Computed values

orthorhombic InZnAg2Sr (Imm2, #44) by DFT (r2SCAN) → elastic stiffness constant C44 20.7 GPa, elastic stiffness constant C55 22.5 GPa, elastic stiffness constant C66 14.5 GPa
orthorhombic YCaGe2 (Amm2, #38) by DFT (r2SCAN) → elastic stiffness constant C11 141 GPa, elastic stiffness constant C12 46.9 GPa, elastic stiffness constant C13 20.9 GPa, elastic stiffness constant C22 134 GPa, elastic stiffness constant C23 30.9 GPa, elastic stiffness constant C33 141 GPa
monoclinic NbSr7Si2N9 (P21/m, #11) by DFT (r2SCAN) → elastic stiffness constant C44 41.2 GPa, elastic stiffness constant C55 60.6 GPa, elastic stiffness constant C66 49.6 GPa, elastic stiffness constant C15 -13.4 GPa, elastic stiffness constant C25 7.7 GPa, elastic stiffness constant C35 -27.6 GPa
rhombohedral Eu6TeO12 (R-3, #148) by DFT (r2SCAN) → elastic stiffness constant C11 232 GPa, elastic stiffness constant C12 108 GPa, elastic stiffness constant C13 83.8 GPa, elastic stiffness constant C33 240 GPa, elastic stiffness constant C44 62.8 GPa, elastic stiffness constant C14 -0.6 GPa
monoclinic Bi5La6Se (C2/m, #12) by r2SCAN+rVV10 → elastic stiffness constant C46 19.3 GPa
Hf9Mo4S (P63/mmc) by DFT (r2SCAN) → elastic stiffness constant C11 163 GPa, elastic stiffness constant C12 137 GPa, elastic stiffness constant C13 104 GPa, elastic stiffness constant C33 254 GPa, elastic stiffness constant C44 62.4 GPa
monoclinic Cr2Tm2C3 (C2/m, #12) by DFT (r2SCAN) → elastic stiffness constant C44 64.9 GPa, elastic stiffness constant C55 95.7 GPa, elastic stiffness constant C66 104 GPa, elastic stiffness constant C15 -33.2 GPa, elastic stiffness constant C25 10.8 GPa, elastic stiffness constant C35 26.0 GPa
cubic dysprosia by DFT (r2SCAN) → elastic stiffness constant C11 231 GPa, elastic stiffness constant C12 119 GPa, elastic stiffness constant C44 76.5 GPa
LuYO3 (P63/mmc) by DFT (r2SCAN) → elastic stiffness constant C11 260 GPa, elastic stiffness constant C12 145 GPa, elastic stiffness constant C13 89.8 GPa, elastic stiffness constant C33 220 GPa, elastic stiffness constant C44 72.0 GPa
LiAuCl4 (C2/c) by DFT (r2SCAN) → elastic stiffness constant C44 9.9 GPa, elastic stiffness constant C55 6.1 GPa, elastic stiffness constant C66 8.5 GPa, elastic stiffness constant C15 4.1 GPa, elastic stiffness constant C25 2.8 GPa, elastic stiffness constant C35 1.3 GPa
rhombohedral Sn2Ag2Ca2Sr (R-3m, #166) by DFT (r2SCAN) → elastic stiffness constant C11 98.6 GPa, elastic stiffness constant C12 30.8 GPa, elastic stiffness constant C13 16.2 GPa, elastic stiffness constant C33 56.2 GPa, elastic stiffness constant C44 20.5 GPa, elastic stiffness constant C14 -0.7 GPa
ZrFeP (Pnma) by DFT (r2SCAN) → elastic stiffness constant C11 303 GPa, elastic stiffness constant C12 131 GPa, elastic stiffness constant C13 76.2 GPa, elastic stiffness constant C22 278 GPa, elastic stiffness constant C23 103 GPa, elastic stiffness constant C33 239 GPa
BaTeO4 (I41/a) by DFT (r2SCAN) → elastic stiffness constant C11 101 GPa, elastic stiffness constant C12 59.4 GPa, elastic stiffness constant C13 42.1 GPa, elastic stiffness constant C33 83.0 GPa, elastic stiffness constant C44 27.4 GPa, elastic stiffness constant C66 38.3 GPa
Ga2AlTe3 (C2/m) by r2SCAN+rVV10 → elastic stiffness constant C46 7.9 GPa
monoclinic C6H16Cl2N2O3 (P21, #4) by r2SCAN+rVV10 → elastic stiffness constant C44 5.0 GPa, elastic stiffness constant C55 3.3 GPa, elastic stiffness constant C66 4.3 GPa, elastic stiffness constant C15 2.3 GPa, elastic stiffness constant C25 0.8 GPa, elastic stiffness constant C35 -1.1 GPa
triclinic (C4H4N2)(C2I2F4) (P-1, #2) by r2SCAN+rVV10 → elastic stiffness constant C44 9.8 GPa, elastic stiffness constant C55 7.5 GPa, elastic stiffness constant C66 12.4 GPa, elastic stiffness constant C14 -5.0 GPa, elastic stiffness constant C15 -5.7 GPa, elastic stiffness constant C16 4.7 GPa